First-principles data

Task: estimate the ωB97X-D3(BJ) result for gaseous AcOMe⁻ (doublet, in loosely held pieces, anion of: methyl acetate) (remark: the ion is at best metastable).
Answer: lowest O Hirshfeld atomic charge -0.45 e, most positive O net atomic charge by Hirshfeld partitioning -0.43 e and integrated spin density on each O atom (Hirshfeld partitioning) 0.00

Task: estimate the ωB97X-D3(BJ) result for gaseous O3 (name: ozone).
Answer: lowest O Hirshfeld atomic charge -0.08 e and most positive O net atomic charge by Hirshfeld partitioning 0.16 e

Task: estimate the ωB97X-D3(BJ) result for gaseous PGMEA⁻ (doublet, in loosely held pieces, anion of: 1-methoxy-2-propyl acetate) (remark: the ion is at best metastable).
Answer: lowest O Hirshfeld atomic charge -0.41 e, most positive O net atomic charge by Hirshfeld partitioning -0.21 e, least positive Hirshfeld spin population of any oxygen atom 0.00 and maximum Hirshfeld spin population ρs(O) 0.04